## conversion of surface-bound cyclo[C(CHC)CH(O)CHCHCHCH] to cyclo[C(CHC)CH(O)CHCCHCH] by O adatoms, with OH* as co-product, on Ru(10-11)
optB88-vdW//rev-vdW-DF2 results
remark: not checked against measurements
ΔE of reaction with adsorbates at infinite separation: 0.58 eV

## (-111) facet of monoclinic HfO2 hydroxylated to 2.3 terminal and 2.3 bridging OH sites per nm², band of the skeletal bend at Mo bonded to five C and O (mixed with the skeletal bend at C bonded to Mo and O; skeletal bend at O bonded to C and Hf; the 2nd highest in wavenumber of 3 such; 2 modes per cell) at the reacting site after the step Mo(CO)6 → Mo(CO)5* + CO, slab model with a cell area of 1.3 nm²
r²SCAN+rVV10 results
remark: such values missed their lab check in r2SCAN+rVV10; the product may have lower forms
mean harmonic wavenumber weighted by IR intensity: 613 cm^-1
harmonic frequency of the deuterated isotopologue (D replacing H): 613 cm^-1

## C (carbon) (Fd-3m), O-vacancy complex (VC–OC), charge -2, spin 1, about Cs symmetry, nucleus: O with 2 C at 1.40 Å, part of the defect, 2.39 Å from the atom with the most spin
r²SCAN on HSE06 geometries results
remark: in a test radical the isotropic part was over 25% off the all-electron value
isotropic ¹⁷O hyperfine constant A_iso: -2.47 MHz
¹⁷O dipolar hyperfine coupling T (A∥ = a_iso + 2T): -0.79 MHz

## amorphous oxide with a metal composition of In:Ga:Zn = 2:1:2, Ga atom (neighbours O at 1.84, 1.88, 1.95, 1.97 and 2.09 Å; nearest metal Zn at 2.96 Å), non-defective cell, melt-quench realization 4
HSE06 ΔSCF on r²SCAN geometries results
remark: not checked against measurements; a learned potential made the glass
Ga 2p binding energy relative to the average for gallium in the defect-free film: -0.10 eV

## Lu-doped wurtzite GaN with Lu on 16.7% of cation sites, film orientation (0001), biaxial strain +3%, one Ga40Lu8N48 SQS, switching path: uniform, via layered hexagonal
HSE06 on r²SCAN+rVV10 geometries results
calculated bandgap energy (at the transition state): 2.51 eV

## splitting of the Si–Si bond of the Si model cluster Si(SiH3)F2-SiH3 by HF acting with HCl under aqueous conditions, 1 M pre-complexed etchant, +3 explicit H2O, associative route
PBE0-D3(BJ)/SMD//B3LYP-D4 results
remark: this method missed its lab check
maximum Gibbs energy rise from the reactants or any minimum to a later transition state at 25 °C: 111.5 kJ/mol
log10 of the pseudo-first-order Eyring rate constant per bond in s⁻¹ at 25 °C and 1 mol/L preassociated etchant: -6.7

## OH-terminated β-Ga2O3(010) with 5.8 terminal OH/nm² plus 5.8 bridging OH/nm², reaction OH* + EtSH → SEt* + H2O (surface group's replacement), 1.37 nm² simulation cell
r²SCAN+rVV10 results
q_B(reacting Ga, TS): 1.95 e
q_B(reacting O, TS): -1.23 e
q_B(reacting S, TS): -0.43 e
q_B(reacting H, TS): 0.41 e

## underdense amorphous InGaZnO4 of density 4.75 g/cm³, In atom (with a share of the trapped electrons; neighbours O at 2.07, 2.15, 2.19 and 2.30 Å; nearest metal In at 2.96 Å; 1.95 Å from the defect) at an O vacancy (charge 0; the missing O was bonded to 3 In; nearest metals In at 1.9 Å, In at 2.0 Å, In at 3.0 Å, Zn at 3.3 Å and In at 3.6 Å)
DFT (r2SCAN) results
remark: a learned potential made the glass
gain ΔN_s in sphere-integrated s-state occupation, referenced to the same atom in the defect-free system: 0.08

## bare MgO(100), C atom (in C2H3O2; bonded to 2 O and C) of reacted acetic acid (split into C2H3O2 (on Mg) and H (on O)), coverage 0.71 per nm²
r²SCAN on r²SCAN+rVV10 geometries results
remark: other products may be lower; less sure, as electrons probably drifted into a level that the hole pulls down
final-state Bader charge of C, including the core-hole charge: 0.45 e
adsorbate's uptake of Bader electrons in response to core ionisation (overstates the charge transfer): 0.23

## amorphous SiO2 surface carrying 2.1 × 10¹⁴ OSi(CH3)3/cm² and 2.1 × 10¹⁴ OH/cm², band of the O-H stretch of weakly hydrogen-bonded OH bonded to Si (2 modes per cell), slab model with a cell area of 1.5 nm²
r²SCAN+rVV10 results
remark: such values missed their lab check in r2SCAN+rVV10; one small patch, and a learned potential made the glass
mean harmonic wavenumber weighted by IR intensity: 3729 cm^-1
harmonic frequency of the deuterated isotopologue (D replacing H): 2716 cm^-1

## alpha-Al2O3 (R-3c), interstitial Cu
DFT (r2SCAN) results
remark: the spin is unsure; a lower state may be missing; this charge state isn't settled
local magnetic moment on the Cu atom in charge state +3, within its PAW sphere: 0.91 μ_B
local magnetic moment on the Cu atom in charge state +2, within its PAW sphere: 0.62 μ_B

## β-Si3N4(0001) with NH2 at 6.0 × 10¹⁴ cm⁻² and NH at 6.0 × 10¹⁴ cm⁻², reaction N-SiH2(NEt2)* + NH2 → N-SiH(NEt2)* + NH3 (hydrogen abstraction by a radical; following N-H* + SiH2(NEt2)2 → N-SiH2(NEt2)* + HNEt2; the grafted Si is bonded to one NH of the surface), computational cell spanning 1.50 nm^2
HSE06-D3(BJ)//r²SCAN+rVV10 with a ωB97M-V cluster correction results
remark: not checked against measurements
reaction energy from separated reactants to separated products: -0.78 eV
reaction energy ΔE from non-interacting reactants to adsorbed products, desorption not included: -1.07 eV
E_des of the gas-phase product: 0.29 eV

## SiO2 on Si0.75Ge0.25(110) strained to Si, Si dangling bond (backed by three Si, a centre of the Pb family) with added H near the interface, 0.8 Å into the Si0.75Ge0.25 from interface 2
hybrid DFT (HSE06) results
remark: one site in one model; shallow levels aren't counted; a lower structure may be missing
charge state stable throughout the band gap of Si0.75Ge0.25: 0.00 e

## otherwise hydrogen-terminated 4H-SiC(0001) surface with steps one bilayer high, reaction SiCl2(g) + CH3* → CH2(SiHCl2)* (insertion in a surface bond) at a surface C atom at a step's edge, neighbouring C atom carrying H, lateral cell area 2.62 nm²
ωB97M-V//r²SCAN+rVV10 results
remark: not checked against measurements
adsorption energy of the reactant before it reacts (negative values mean binding): -0.43 eV
product energy referenced to the separated reactants: -1.46 eV

## zinc-blende Si0.5Ge0.5 (F-43m), Rh substitutional on Si (RhSi), ordered alloy, total magnetic moment 1 μB for q = 0 and 0 μB for q = -1
DFT (r2SCAN) results
remark: the same atoms are lower as another defect
mass-weighted displacement ΔQ between charge states 0 and -1: 3.05 amu^½ Å
largest single-atom relaxation between charge states 0 and -1: 0.16 Å

## gaseous Mg(NH2)2, name: diamidomagnesium
ωB97X-D3(BJ) results
ZPVE: 1.315 eV
harmonic frequency of the softest vibrational mode: 142 cm^-1
highest vibrational frequency in the harmonic approximation: 3666 cm^-1